{"compound": "Ba3Lu2O6", "space_group": "I4/mmm", "method": "an optimally tuned hybrid (PBE-based, with a spin-orbit correction)", "calculated difference between the minimum direct gap and the fundamental gap with the optimally tuned hybrid functional [eV]": 0.00}
{"compound": "MgTe2Zn", "space_group": "#115", "method": "an optimally tuned hybrid (PBE-based, with a spin-orbit correction)", "calculated difference between the minimum direct gap and the fundamental gap with the optimally tuned hybrid functional [eV]": 0.00}
{"compound": "InAlTe3", "space_group": "Cc", "method": "an optimally tuned hybrid (PBE-based, with a spin-orbit correction)", "calculated difference between the minimum direct gap and the fundamental gap with the optimally tuned hybrid functional [eV]": 0.07}
{"compound": "chalcopyrite As2MgSn", "method": "an optimally tuned hybrid (PBE-based, with a spin-orbit correction)", "calculated difference between the minimum direct gap and the fundamental gap with the optimally tuned hybrid functional [eV]": 0.00}
{"compound": "orthorhombic calcium tin oxide", "method": "an optimally tuned hybrid (PBE-based, with a spin-orbit correction)", "calculated difference between the minimum direct gap and the fundamental gap with the optimally tuned hybrid functional [eV]": 0.09}
{"compound": "CuNa2P", "space_group": "#63", "method": "an optimally tuned hybrid (PBE-based, with a spin-orbit correction)", "calculated difference between the minimum direct gap and the fundamental gap with the optimally tuned hybrid functional [eV]": 0.17}
{"compound": "BaBi2O6", "space_group": "#162", "method": "an optimally tuned hybrid (PBE-based, with a spin-orbit correction)", "calculated difference between the minimum direct gap and the fundamental gap with the optimally tuned hybrid functional [eV]": 0.02}
{"compound": "Ba2Cu2Se5Zr", "space_group": "#12", "method": "an optimally tuned hybrid (PBE-based, with a spin-orbit correction)", "calculated difference between the minimum direct gap and the fundamental gap with the optimally tuned hybrid functional [eV]": 0.23}
{"compound": "Mg3ZnO4", "space_group": "Pm-3m", "method": "an optimally tuned hybrid (PBE-based, with a spin-orbit correction)", "calculated difference between the minimum direct gap and the fundamental gap with the optimally tuned hybrid functional [eV]": 1.05}
{"compound": "CuIn2LiTe4", "space_group": "#82", "method": "an optimally tuned hybrid (PBE-based, with a spin-orbit correction)", "calculated difference between the minimum direct gap and the fundamental gap with the optimally tuned hybrid functional [eV]": 0.00}
{"compound": "YScN2", "space_group": "R-3m", "method": "an optimally tuned hybrid (PBE-based, with a spin-orbit correction)", "calculated difference between the minimum direct gap and the fundamental gap with the optimally tuned hybrid functional [eV]": 0.70}
{"compound": "GeS4Si", "space_group": "#82", "method": "an optimally tuned hybrid (PBE-based, with a spin-orbit correction)", "calculated difference between the minimum direct gap and the fundamental gap with the optimally tuned hybrid functional [eV]": 0.19}
{"compound": "Mo2O9Zn3", "space_group": "#11", "method": "an optimally tuned hybrid (PBE-based, with a spin-orbit correction)", "calculated difference between the minimum direct gap and the fundamental gap with the optimally tuned hybrid functional [eV]": 0.08}
{"compound": "O6ScY3", "space_group": "#206", "method": "an optimally tuned hybrid (PBE-based, with a spin-orbit correction)", "calculated difference between the minimum direct gap and the fundamental gap with the optimally tuned hybrid functional [eV]": 0.00}
{"compound": "Ba2Li2Se3", "space_group": "#166", "method": "an optimally tuned hybrid (PBE-based, with a spin-orbit correction)", "calculated difference between the minimum direct gap and the fundamental gap with the optimally tuned hybrid functional [eV]": 0.32}
{"compound": "strontium aluminate (SrAl2O4)", "space_group": "#14", "method": "an optimally tuned hybrid (PBE-based, with a spin-orbit correction)", "calculated difference between the minimum direct gap and the fundamental gap with the optimally tuned hybrid functional [eV]": 0.00}